Simulation summary

crystal & case & method & remark & ZPE-uncorrected reaction energy (electronic energies only) [eV] & Gibbs free energy of reaction at 200 °C and 1 bar partial pressure of each gas [eV] & Gibbs free energy of reaction at 300 °C and 1 bar partial pressure of each gas [eV] & Gibbs free energy of reaction at 400 °C and 1 bar partial pressure of each gas [eV] \\
\hline
reaction Ru(acac)2(CO)2(g) → Ru(s) + 5/2 C2H4(g) + 6 CO(g) + CH4(g) & acac: acetylacetonate & r2SCAN+rVV10//rev-vdW-DF2 & this method missed its lab check, putting depositions too far uphill & 8.76 & 1.76 & 0.45 & -0.85 \\
the reaction MoO2Cl2(g) + 3 SiH4(g) → Mo(s) + SiCl2(g) + 2 SiH3OH(g) + 2 H2(g) & - & RPBE//rev-vdW-DF2 & this method missed its lab check, putting depositions too far uphill & -0.34 & -0.96 & -1.11 & -1.27 \\